Relaxed structures from a DFT study of Cl on O's site next to Ga on Zr's site in ZrO2 (P21/c); on the O site with 3 Zr at 2.05 to 2.16 Å

They can include metastable forms, forms that only their symmetry keeps from distorting, and reference structures, such as a clean host or a free molecule. Many lattices were held, and may come from another functional. Learned potentials proposed many of the starting structures, and made any amorphous part.

A supercell with the defect (1 Cl, 1 Ga, 95 O and 47 Zr atoms), relaxed in r2SCAN:
144
Lattice="-4.2917 -10.4497 -5.2508 4.2917 -10.4497 5.2508 -11.1685 5.2249 5.2802" pbc="T T T"
Zr -3.388 -10.272 -3.771
O -4.954 -9.139 -2.79
O -4.496 -6.592 -2.52
O -4.508 -11.808 -2.401
O -2.598 -14.769 -1.83
O -2.623 -9.566 -1.839
O -7.768 -9.548 -1.846
O -2.693 -4.352 -1.815
Zr -6.062 -10.668 -1.494
Zr -6.096 -5.514 -1.529
Zr -3.802 -13.301 -1.054
Zr -8.98 -8.068 -1.092
Zr -3.809 -8.073 -1.121
O -2.103 -17.373 -0.79
O -2.1 -12.165 -0.779
O -7.261 -12.147 -0.77
O -7.266 -6.974 -0.776
O -12.429 -6.909 -0.765
O -2.105 -6.941 -0.803
O -5.388 -14.418 -0.093
O -0.225 -14.412 -0.113
O -10.54 -9.164 -0.108
O -5.385 -9.178 -0.12
O -0.241 -9.166 -0.139
O -10.55 -3.953 -0.098
O -5.473 -4.003 -0.105
O -0.262 -3.983 -0.082
O -10.067 -6.498 0.135
O -4.915 -6.507 0.122
O -4.925 -11.726 0.172
O -3.068 -3.497 0.74
O -3.039 -13.978 0.824
O -8.193 -8.743 0.814
O -3.047 -8.738 0.795
O -13.369 -3.504 0.815
O -8.227 -3.485 0.828
Zr -1.33 -18.102 1.073
Zr -6.492 -12.839 1.133
Zr -1.331 -12.834 1.095
Zr -11.646 -7.623 1.12
Zr -6.484 -7.616 1.125
Zr -1.336 -7.618 1.103
Zr -11.648 -2.382 1.128
Zr -6.525 -2.375 1.137
Zr -1.273 -2.451 1.257
Zr -4.259 -15.473 1.539
Zr 0.904 -15.46 1.515
Zr -4.249 -10.228 1.535
Zr 0.912 -10.187 1.462
Zr -9.409 -5.009 1.538
Zr -4.237 -5.003 1.527
Zr 0.931 -5.016 1.513
Zr -4.233 0.195 1.521
Zr -9.396 -10.227 1.552
O -2.56 -16.639 1.838
O -2.539 -11.346 1.829
O -7.676 -6.103 1.824
O -2.53 -6.121 1.835
O -7.706 -0.86 1.824
O -2.535 -0.945 1.846
O -7.689 -11.35 1.865
O -12.811 -6.116 1.867
O -0.736 -14.375 2.504
O -5.816 -14.333 2.523
O -10.962 -9.092 2.533
O -5.82 -9.104 2.525
O -0.668 -9.123 2.5
O -10.974 -3.865 2.525
O -5.807 -3.873 2.505
O -5.812 1.339 2.503
O -0.642 -3.918 2.559
O -0.207 -11.829 2.732
O -0.195 -6.576 2.747
O -5.366 -1.328 2.747
O -5.352 -17.024 2.761
O -10.486 -11.75 2.766
O -5.348 -11.787 2.781
O -10.482 -6.555 2.77
O -5.343 -6.558 2.761
O -10.526 -1.298 2.771
O 1.733 -9.432 3.299
O -3.5 -14.813 3.445
O -8.597 -14.742 3.407
O -3.48 -9.554 3.436
O -8.635 -4.324 3.436
O -3.451 -4.301 3.404
O -8.652 0.954 3.431
O -8.634 -9.557 3.465
Zr -6.919 -15.894 3.749
Zr -1.771 -10.669 3.725
Zr -1.763 -5.464 3.749
Zr -12.073 -5.441 3.746
Zr -6.923 -5.434 3.741
Zr -6.943 -0.167 3.722
Zr -12.055 -10.667 3.759
Zr -6.911 -10.66 3.766
Zr -12.095 -0.198 3.773
Zr 0.261 -13.395 4.129
Zr 0.492 -8.07 4.132
Zr -9.839 -2.808 4.144
Zr -4.676 -2.82 4.142
Zr -9.802 -13.277 4.157
Zr -4.684 -13.283 4.165
Cl 2.357 -12.06 4.214
Zr -4.691 -8.055 4.168
Zr -9.819 -8.043 4.172
Zr -9.897 2.483 4.2
O -8.084 -6.971 4.436
O -8.123 -1.678 4.427
O -8.108 -12.153 4.49
O -2.953 -12.187 4.452
O -2.971 -6.94 4.463
O -11.359 -14.523 5.022
O -1.086 -9.201 5.13
O -6.236 -3.943 5.11
O -6.261 -9.165 5.171
O -0.626 -11.759 5.366
O -10.927 -11.747 5.395
O -5.778 -11.712 5.403
O -10.927 -6.486 5.386
O -5.764 -6.496 5.4
O -0.626 -6.509 5.381
O -10.936 -1.273 5.394
O -5.775 -1.244 5.367
O -10.81 3.751 5.659
O 1.269 -8.787 6.005
O -3.898 -3.509 6.032
O -9.077 -3.439 6.015
O -9.091 -8.668 6.122
O -3.908 -8.729 6.051
O -9.024 1.667 6.051
Zr -7.348 -2.335 6.314
Zr -2.192 -7.629 6.361
Zr -7.368 -7.548 6.405
Zr -5.139 -10.186 6.811
Zr -5.08 -5.008 6.768
O -8.452 -5.911 6.923
O -8.551 -11.317 7.096
O -3.385 -6.128 7.09
O -8.539 -0.893 7.108
O -6.616 -3.763 7.688
O -6.71 -9.028 7.81
O -6.241 -6.413 8.083
Ga -7.702 -5.001 8.62
